According to HSE06 ΔSCF on r²SCAN+rVV10 geometries, a surface Hf atom (bonded to 6 O and H, and to C of the adsorbate; 1.8 Å below the adsorbate-free surface's top heavy atom) beside intact adsorbed AlHMe2 on hydroxylated monoclinic HfO2(-111) surface (2.3 terminal OH/nm², 2.3 bridging OH/nm²) (coverage 0.76 per nm²) (remark: its lab check passed, but had no case like this; its calibration, in a metal, may not carry over; a bond of the surface opens; less sure for a transition metal in a compound) has a Hf 4f7/2 binding energy (referenced to the vacuum level of the adsorbate-free surface, calibrated to one measured line) of 21.42 eV.